{"formula": "polar orthorhombic (Pca21) HfO2 with Al on 3.12% of the cation sites and Nb on 3.12% of the cation sites", "case": "stress-free, one quasi-random Hf30AlNbO64 cell, uniform polarization reversal with the polar and spacer layers swapping roles", "xc": "r²SCAN", "remark": "the same calculation in r2SCAN+rVV10 missed its lab check; real films switch at far lower fields", "intrinsic coercive field from the path's steepest slope (forward) [MV/cm]": 16.6, "intrinsic coercive field from the path's steepest slope (backward) [MV/cm]": 16.3}
{"formula": "wurtzite gallium nitride", "case": "Au-on-Ga substitution, spin state with total moment 2 μB for defect charge 0 and 1 μB for defect charge -1", "xc": "HISS", "remark": "such values missed their lab check", "vertical emission energy if radiative (electron capture at charge 0) [eV]": 1.77, "vertical photoionization energy (electron release from charge -1) [eV]": 2.74, "vertical emission energy if radiative (hole capture at charge -1) [eV]": 1.32, "vertical photoionization energy (hole release from charge 0) [eV]": 2.29}